HSE06 hybrid DFT run on cubic TiIrCoAl [F-43m, No. 216], lattice parameters set to HfIrCoAl values finished: net spin moment = 0.25 μ_B/atom
r2SCAN meta-GGA run on cubic RbTaF3 [Pm-3m, No. 221], biaxial ε∥ = -2.25%, (001) plane (remark: doubtful) finished: strain energy = 5.282 meV/atom
N12-SX run on cubic Pd2In [Fd-3m, No. 227], lattice parameters set to Ni2In values finished: mean density of states in a window of roughly ±0.2 eV centred on EF = 0.438 states/eV per atom
DFT-LDA run on monoclinic Sc2InAlN4 [Pm, No. 6], biaxial ε∥ = +1%, (010) plane finished: calculated Eg^dir = 2.018 eV
DFT (PBEsol) run on tetragonal GaAl4P5 [I-4, No. 82] finished: directional harmonic mean hole mass ⟨1/mh*⟩⁻¹ = 0.318 m_e, polycrystalline shear modulus in the Voigt-Reuss-Hill approximation = 46.91 GPa, Young's modulus E in the Hill approximation = 119.2 GPa, C11 = 139.5 GPa, C12 = 54.91 GPa
SevenNet-l3i5 (machine-learned potential) run on MgCaO2 [R-3m], -0.8% biaxial strain in the (0001) plane finished: strain energy = 1.198 meV/atom, average in-plane stress (tensile positive) = -2.056 GPa
r2SCAN meta-GGA run on monoclinic BeCuGaS3 [Cm, No. 8] finished: frequency of the lowest Γ-point optical mode (negative values denote imaginary frequencies) = 90.71 cm-1
HSE06 hybrid DFT run on tetragonal La2NiO2 [I4/mmm, No. 139], lattice parameters set to La2NiN2 values finished: mean density of states in a window of roughly ±0.2 eV centred on EF = 0.345 states/eV per atom